Computed values

formula	case	theory	remark	⁷¹Ga NMR quadrupolar coupling parameter C_Q [MHz]	EFG asymmetry parameter η
amorphous InGaZnO4	Ga atom (bonded to 4 O and 1 H; to 4 O without the defect; 1.74 Å from the defect) at an O vacancy holding one H (charge -1; as H on metal; the missing O was bonded to 2 Ga and 1 Zn; nearest metals Ga at 1.9 Å, Zn at 2.1 Å, Ga at 2.7 Å, Ga at 3.1 Å and Zn at 3.4 Å)	r²SCAN	such values missed their lab check; a learned potential made the glass; it may ionize in a larger cell; metals trap two of the electrons, and in HSE06 such forms are almost never as stable as charge +1	16.8	0.60